Simulation summary

Compound; Space group; Case; Method; Interstitial oxygen binding energy [eV]; Relaxation volume of one O interstitial [Å3]; Change in total cell magnetisation on addition of one oxygen atom [Bohr magnetons]
orthorhombic TiNiGe; #62; O(i) defect; BEEF-vdW; 1.47; 9.6; 0.00
ZrIrSn; P-62c; interstitial O; r2SCAN meta-GGA; 2.78; 8.5; 0.00
monoclinic Cs5GdO4; #11; O(i) defect; r2SCAN meta-GGA; 0.85; 10.5; 0.00
cubic K2YNpO6; #225; O(i) defect; r2SCAN meta-GGA; -0.69; 6.1; 0.00
rhombohedral Cs20K6Si6O25; #146; O(i) defect; r2SCAN meta-GGA; 1.38; 0.5; 0.00